DFT results

| Crystal | Space group | Functional | Result | expt. |
|---|---|---|---|---|
| HgPb3 | Pm-3m, #221 | r²SCAN | mass density 11.61 g cm⁻³; energy relative to competing phases 22 meV atom⁻¹; atomisation energy per atom 2.21 eV atom⁻¹; total DOS at the Fermi energy 0.46 per eV per atom | - |
| AlTi4N3 | P-6m2, #187 | r²SCAN | mass density 4.76 g cm⁻³; energy relative to competing phases 33 meV atom⁻¹; total DOS at the Fermi energy 0.16 per eV per atom | AlTi4N3 (P63/mmc): density 4.76 g/cm³ (theoretical density from lattice parameters) |